Q: What does r2SCAN+SOC give for the (11-20) surface of La3Te2S (P-3m1) (8.6 Å film)?
A: The mean density of states in a window of roughly ±0.2 eV centred on EF is 0.668 states/eV per atom.

Q: What does MS0 give for a BaInTeO6(11-20) slab (P312) (5.5 Å thick film) (remark: doubtful: it includes the strain energy of another functional's geometry)?
A: The γ_surf is 0.9 J/m^2.

Task: estimate the DFT-HSE06 result for an Y2FeIrGa4(010) slab (Amm2) (8.4 Å thick film) (remark: not the ground state).
Answer: magnetization M 0.4 μB per atom

Task: estimate the vdW-DF-cx result for an Ag2Sn(100) slab (I4/mmm) (9.1 Å thick film).
Answer: mean density of states in a window of roughly ±0.2 eV centred on EF 0.338 states/eV per atom

Q: What does DFT-r2SCAN give for Ta5Ti3C8 (R3m)?
A: The mean density of states in a window of roughly ±0.4 eV centred on EF is 0.277 states/eV per atom.

Q: What does DFT-HSE06 give for a GaTaO4(010) slab (Pbcn) (11.6 Å thick film)?
A: The ⟨dNN⟩ is 1.885 Å, the height difference between the highest and lowest nuclei in the film is 10.31 Å and the shortest interatomic distance is 1.837 Å.

Q: What does WC give for Sn2SiGe3 (P1)?
A: The calculated energy gap between occupied and unoccupied states is 0.000 eV.

Q: What does DFT (LDA) give for SrPb2Te2Se (Immm)?
A: The me* is 0.17 m_0.

Task: estimate the HSEsol+SOC result for an atomically thin sheet of BiSb2GaSe6 (Cm) (3 monolayers) (remark: doubtful).
Answer: ionisation energy 5.9 eV

Q: What does DFT-PBEsol give for Cs4MgP2 (R-3m)?
A: The hole conductivity effective mass (directional harmonic mean) is 1.436 m_0.

Task: estimate the WC result for a Sc4TiN4(100) slab (I4/m) (3.5 Å thick film).
Answer: mean density of states in a window of roughly ±0.2 eV centred on EF 1.090 states/eV per atom

Task: estimate the MS-B86bl result for a Cr3Pd2(110) slab (I4/mmm) (7.8 Å thick film).
Answer: mean density of states in a window of roughly ±0.2 eV centred on EF 0.911 states/eV per atom